Computed values

According to r2SCAN, monoclinic Ba$_4$SmRu$_3$O$_{12}$ (barium samarium ruthenium oxide) (Cm, No. 8) has a minimum Ru–O interatomic distance of 1.91 Å, a minimum Sm–O interatomic distance of 2.26 Å and a minimum Ba–O interatomic distance of 2.73 Å.

According to r2SCAN, TmNiSn (Pnma) has a minimum Ni–Sn interatomic distance of 2.56 Å and a minimum Tm–Ni interatomic distance of 2.95 Å.

At the r2SCAN level, Ba2Pt4ZnAs3 (P-4m2) shows a minimum Pt–As interatomic distance of 2.55 Å, a minimum Pt–Zn interatomic distance of 2.55 Å and a minimum Ba–Zn interatomic distance of 3.38 Å.

At the r²SCAN+rVV10 level, hexagonal La$_6$IrTe$_2$ (lanthanum iridium telluride) (P$\bar{6}$2m, No. 189) shows a minimum La–Ir interatomic distance of 2.94 Å and a minimum La–Te interatomic distance of 3.35 Å.

At the r2SCAN level, tetragonal ScMnRhSi$_2$ (scandium manganese rhodium silicide) (I$\bar{4}$m2, No. 119) shows a distance between nearest silicon atoms of 2.30 Å, a minimum Mn–Si interatomic distance of 2.40 Å, a minimum Rh–Si interatomic distance of 2.40 Å and a minimum Sc–Si interatomic distance of 2.96 Å.

According to r2SCAN, tetragonal Ta$_5$Ga$_2$Sn intermetallic (I4/mcm, No. 140) has a distance between nearest gallium atoms of 2.56 Å, a minimum Ta–Ga interatomic distance of 2.64 Å and a minimum Ta–Sn interatomic distance of 2.82 Å.

At the r²SCAN+rVV10 level, orthorhombic Ba$_2$NiNpS$_5$ (barium nickel neptunium sulfide) (Cmc2$_1$, No. 36) shows a minimum Ni–S interatomic distance of 2.24 Å, a minimum Np–S interatomic distance of 2.61 Å and a minimum Ba–S interatomic distance of 3.07 Å.

According to r²SCAN+rVV10, triclinic AgCN$_4$H$_4$ (P$\bar{1}$, No. 2) has a minimum N–H interatomic distance of 1.02 Å, a minimum C–H interatomic distance of 1.09 Å, a distance between nearest nitrogen atoms of 1.17 Å and a minimum Ag–N interatomic distance of 2.22 Å.

According to r2SCAN, rhombohedral Mn$_2$GaC (manganese gallium carbide) (R$\bar{3}$m, No. 166) has a minimum Mn–C interatomic distance of 1.98 Å and a minimum Mn–Ga interatomic distance of 2.67 Å.

At the r²SCAN+rVV10 level, orthorhombic SrCa$_2$Te$_3$ (strontium calcium telluride) (Immm, No. 71) shows a minimum Ca–Te interatomic distance of 3.17 Å and a minimum Sr–Te interatomic distance of 3.24 Å.

At the r2SCAN level, tetragonal YSc$_2$Ni$_2$ intermetallic (P4/mbm, No. 127) shows a distance between nearest nickel atoms of 2.53 Å, a minimum Sc–Ni interatomic distance of 2.75 Å and a minimum Y–Ni interatomic distance of 2.84 Å.

At the r2SCAN level, Zr4Fe4Ge7 (I4/mmm) shows a minimum Fe–Ge interatomic distance of 2.48 Å, a distance between nearest germanium atoms of 2.51 Å and a minimum Zr–Ge interatomic distance of 2.74 Å.

According to r2SCAN, Sc8MnAl2 (Immm) has a minimum Sc–Mn interatomic distance of 2.62 Å, a minimum Sc–Al interatomic distance of 3.03 Å and a distance between nearest scandium atoms of 3.03 Å.

At the r²SCAN+rVV10 level, V3MoSe8 (Pm) shows a minimum V–Se interatomic distance of 2.48 Å and a minimum Mo–Se interatomic distance of 2.52 Å.

At the r2SCAN level, monoclinic Y$_6$Ge$_2$PSe$_3$ (C2/m, No. 12) shows a minimum Y–Ge interatomic distance of 2.82 Å, a minimum Y–P interatomic distance of 2.83 Å and a minimum Y–Se interatomic distance of 2.96 Å.

At the r2SCAN level, MgRh6Si4 (P-6m2) shows a minimum Rh–Si interatomic distance of 2.37 Å and a minimum Mg–Rh interatomic distance of 2.96 Å.